Calculated properties

Within PBEsol+DMFT, Sn<sub>2</sub>MnTe<sub>4</sub> (R-3m) (lattice parameters set to Ge<sub>2</sub>MnTe<sub>4</sub> values) is found to have a theoretical E<sub>g</sub> of 0.00 eV.
Cu (Im-3m) was studied in BEEF-vdW, where its theoretical E<sub>g</sub> equals 0.00 eV. Experimentally, Cu (phase not stated) has a band gap of 0 eV (a metal, no gap).
Ge2Ga2S5 (P-3m1) (-2.4% biaxial strain in the (0001) plane) was studied in TASK, where its theoretical E<sub>g</sub> equals 0.00 eV.
Hf<sub>4</sub>Mo (R-3m) was studied in HSE06 hybrid DFT, where its theoretical E<sub>g</sub> equals 0.00 eV.
Within PBEsol0, In<sub>7</sub>As<sub>4</sub>Sb<sub>3</sub> (R3) is found to have a theoretical E<sub>g</sub> of 1.03 eV.
Within MS-PBEl, Ca<sub>2</sub>TiSnPN<sub>3</sub> (Pm) (lattice parameters set to Ca<sub>2</sub>ZrSnPN<sub>3</sub> values) is found to have a theoretical E<sub>g</sub> of 0.17 eV.
Within HISS, MnFe<sub>3</sub>C<sub>4</sub> (Pmm2) is found to have a theoretical E<sub>g</sub> of 0.00 eV.
YAu<sub>2</sub>Sn<sub>2</sub> (P4/nmm) was studied in AM05, where its theoretical E<sub>g</sub> equals 0.00 eV.
Np<sub>2</sub>Te<sub>5</sub> (P4<sub>2</sub>/nmc) ([110] axis strained uniaxially by +1.5%) was studied in HSE06 hybrid DFT, where its theoretical E<sub>g</sub> equals 0.00 eV.
C<sub>4</sub>H<sub>7</sub>I<sub>2</sub>NS<sub>2</sub> (Cc) was studied in HSE06+D3(BJ), where its theoretical E<sub>g</sub> equals 3.30 eV.
GeSi5 (P-3m1) (+2% uniaxial strain along [0001]) was studied in r2SCAN meta-GGA, where its theoretical E<sub>g</sub> equals 0.48 eV.
Within DFT-LDA, BeNi<sub>2</sub>Si (P4/mmm) is found to have a theoretical E<sub>g</sub> of 0.00 eV.
Within evGW0@r2SCAN, CdZn<sub>3</sub>Se<sub>3</sub>Te (R3m) is found to have a theoretical E<sub>g</sub> of 1.91 eV.
Within r2SCAN meta-GGA, Ga<sub>2</sub>AlPS<sub>3</sub> (Cm) is found to have a theoretical E<sub>g</sub> of 1.57 eV.
Within DFT (PBEsol), In3AlN2As2 (Pm) is found to have a theoretical E<sub>g</sub> of 0.00 eV.
Within HISS, LuYAsSb (R3m) (lattice parameters set to LaYAsSb values) is found to have a theoretical E<sub>g</sub> of 0.00 eV.
In5AsSb4 (I-4) was studied in HSE06 hybrid DFT, where its theoretical E<sub>g</sub> equals 0.26 eV.
Within HSE06+D3, Pt<sub>3</sub>NiS<sub>8</sub> (R-3m) is found to have a theoretical E<sub>g</sub> of 0.85 eV.
Within mTASK, CaTiP2O8 (C2/m) is found to have a theoretical E<sub>g</sub> of 3.52 eV.
Within r2SCANh, Cd<sub>2</sub>Zn<sub>4</sub>S<sub>2</sub>TeSe<sub>3</sub> (Cm) is found to have a theoretical E<sub>g</sub> of 1.81 eV.
Cu2Te2Se (C2/m) was studied in HSE06 hybrid DFT, where its theoretical E<sub>g</sub> equals 0.00 eV.
Within GW (G0W0@r2SCAN), scheelite-type BaWO<sub>4</sub> ([001] axis strained uniaxially by -1.2%) is found to have a theoretical E<sub>g</sub> of 7.21 eV.
Within r2SCAN meta-GGA, Au2CuSn4 (C2/m) (at 1 GPa) is found to have a theoretical E<sub>g</sub> of 0.00 eV.
Cu<sub>2</sub>Sn<sub>3</sub>Pb (Pn-3m) was studied in LDA (VWN), where its theoretical E<sub>g</sub> equals 0.00 eV.
Within DFT (PBEsol), TaRh<sub>6</sub>Au<sub>2</sub> (Immm) is found to have a theoretical E<sub>g</sub> of 0.00 eV.
Within M06-SX, rhombohedral Sb<sub>2</sub>Te<sub>3</sub> (R-3m) ([11-20], [1-100] shear strain component = +3.6%) is found to have a theoretical E<sub>g</sub> of 0.41 eV. Measurements on unstrained Sb2Te3 (R-3m) find a band gap of 0.3 eV (300 K).
MgAlInHfO<sub>6</sub> (R3) was studied in r2SCAN+rVV10, where its theoretical E<sub>g</sub> equals 4.38 eV.
Ga<sub>4</sub>P<sub>3</sub>Bi (I-42m) was studied in DFT (PBEsol), where its theoretical E<sub>g</sub> equals 0.46 eV.
CdIn4Sb4Se (R3m) was studied in HSEsol, where its theoretical E<sub>g</sub> equals 0.19 eV.
BaPt2P (I41/amd) (+1.5% biaxial strain in the (110) plane) was studied in DFT-LDA, where its theoretical E<sub>g</sub> equals 0.00 eV.
Within HSE06 hybrid DFT, MgHg<sub>2</sub>Zn<sub>2</sub>Te<sub>5</sub> (R3m) (R3m atomic arrangement with 36% mixed pairs) is found to have a theoretical E<sub>g</sub> of 1.03 eV.
Within rSCAN, InSe (C2/m) (+2% uniaxial strain along [100], other dimensions held) is found to have a theoretical E<sub>g</sub> of 1.57 eV. Experiment gives unstrained InSe (γ, R3m) a band gap of 1.25 eV (single crystal, 298 K, PL peak energy, exfoliated multilayer flake about 20 nm thick, photoluminescence).